Simulation summary

monoclinic P21/c Hf0.5Zr0.5O2 with 9.38% cation-site Sr doping and 4.69% of O sites vacant for charge compensation, 0 GPa, Zr15Hf14Sr3O61 quasirandom supercell, single configuration | HSE06 (remark: not checked against measurements) | computed bandgap (counting any defect levels): 5.06 eV
monoclinic (P21/c) ZrO2 with La on 6.25% of the cation sites and compensating vacancies on 1.56% of the O sites, clamped to the polar phase's (001) plane at -2% biaxial strain, in its own lowest orientation, one quasi-random Zr30La2O63 cell | r2SCAN+rVV10 (remark: not checked against measurements) | computed bandgap (counting any defect levels): 4.01 eV
perovskite SrTiO3 with 1 Hf for Ti in 4 formula units, stress-free, space group P1 | DD-PBE0 on r2SCAN+rVV10 geometries (remark: not checked against measurements; its symmetry isn't settled) | computed bandgap: 3.74 eV
lanthanum-doped wurtzite GaN (8.33% of cation sites), (0001) layer biaxially strained by +3%, one Ga44La4N48 quasirandom cell, no configurational averaging | r2SCAN+rVV10 (remark: the same calculation in HSE06 missed its lab check) | computed bandgap (counting any defect levels): 1.74 eV
perovskite-type SrTiO3 in which lanthanum replaces 3 of the strontium atoms and aluminum replaces 3 of the titanium atoms in 8 formula units, single quasirandom supercell with P1 symmetry at zero stress | DD-PBE0 on r2SCAN+rVV10 geometries (remark: not checked against measurements) | computed bandgap: 3.55 eV
polar Pca2₁ ZrO2 containing In on 6.25% of cation sites together with compensating O-site vacancies on 1.56% of O sites, (111) layer biaxially strained by 0%, one Zr30In2O63 quasirandom cell, no configurational averaging | HSE06 on r2SCAN+rVV10 geometries (remark: not checked against measurements) | computed bandgap (counting any defect levels): 4.95 eV
polar Pca2₁ ZrO2 containing Y on 6.25% of cation sites together with compensating O-site vacancies on 1.56% of O sites, (001) layer biaxially strained by +2%, one Zr30Y2O63 quasirandom cell, no configurational averaging | HSE06 on r2SCAN+rVV10 geometries (remark: not checked against measurements) | computed bandgap (counting any defect levels): 4.82 eV
AbC AcB-stacked antiparallel bilayer SnSe2, in-plane lattice strained -2% along both axes, site letters run upward, cations lowercase and anions uppercase | HSE06 on r2SCAN+rVV10 geometries (remark: not checked against measurements) | computed bandgap: 1.22 eV
a 4-layer stack of GaS in AbbA BccB AbbA BccB stacking, sites lettered from the bottom, anions in capitals | optB86b-vdW (remark: not checked against measurements) | computed bandgap: 1.79 eV
orthorhombic (oIII, Pca2_1) Hf0.5Zr0.5O2 with 3.12% of its oxygen sites left vacant without charge compensation, (111) layer biaxially strained by +2%, one Hf16Zr16O62 quasirandom cell, no configurational averaging | r2SCAN+rVV10 (remark: not checked against measurements) | computed bandgap (counting any defect levels): 1.64 eV
Sn-substituted Pca2₁ ZrO2, 18.8% of cation sites, 0 GPa, Zr26Sn6O64 quasirandom supercell, single configuration | HSE06 on r2SCAN+rVV10 geometries (remark: not checked against measurements) | computed bandgap (counting any defect levels): 5.14 eV
brookite-type TiO2 in which zirconium replaces 2 of the titanium atoms in 8 formula units, one quasi-random cell, stress-free, space group Pc | HSE06 on r2SCAN+rVV10 geometries (remark: not checked against measurements; the brookite cell's phonons weren't tested) | computed bandgap: 4.19 eV
t-phase ZrO2 (space group P42/nmc) with 3.12 cation% Y and 3.12 cation% Nb, 0 GPa, Zr30YNbO64 quasirandom supercell, single configuration | HSE06 on r2SCAN+rVV10 geometries (remark: not checked against measurements) | computed bandgap (counting any defect levels): 4.98 eV
stack of α-In2Se3 (fourfold side down), α-In2Se3 (fourfold side up) and α-In2Se3 (fourfold side down) (bottom to top) in AbBcA BaCcB CaAbC stacking, bottom-up stacking notation, uppercase anions | rev-vdW-DF2 with spin-orbit coupling (remark: not checked against measurements) | computed bandgap: 0.32 eV
a (100) superlattice of rutile TiO2 and GeO2, 2 and 1 cation planes in turn, stress-free, space group Pnnm | HSE06 on r2SCAN+rVV10 geometries (remark: not checked against measurements) | computed bandgap: 3.28 eV
Mg-substituted rutile TiO2 (16-f.u. supercell, 1 Mg_Ti, 1 oxygen vacancy), lowest-energy configuration found, relaxed to zero stress, space group Cm | DD-PBE0 on r2SCAN+rVV10 geometries (remark: not checked against measurements) | computed bandgap: 3.28 eV